First-principles data

C5H16N2O11S2U [P-1] | r2SCAN+rVV10 shifted to the HSE06 gap | refractive index nearly perpendicular to (100) at a wavelength of 589 nm 1.66 | index of refraction at 22° to the b-axis for a wavelength of 589 nm 1.70 | principal index of refraction at λ = 589 nm with vibration direction 40° from c 1.71
triclinic C14H11Br2N3O2 [P-1] | r2SCAN+rVV10 shifted to the HSE06 gap | n (λ = 589 nm, E at 26° to a) 1.66 | index of refraction at 49° to the b-axis for a wavelength of 589 nm 1.91 | principal index of refraction at λ = 589 nm with vibration direction 33° from c 2.07